Computed values

| Compound | Space group | System | Theory | Result |
|---|---|---|---|---|
| CoNi5 | P2/m, monoclinic | biaxial ε_∥ = +0.5%, (100) plane | SOGGA11 | electronic density of states near the Fermi level (within about 0.2 eV) 1.659 states/eV per atom; spin polarization around the Fermi energy -77.88 %; max. atomic spin moment m_s 1.763 μ_B; strain energy -0.703 meV per atom; direction-averaged in-plane stress σ_ip (positive for tension) 1.584 GPa |
| In3GaNAs3 | R3m | at 4 GPa | DFT-r2SCAN | electronic density of states near the Fermi level (within about 0.2 eV) 0.108 states/eV per atom |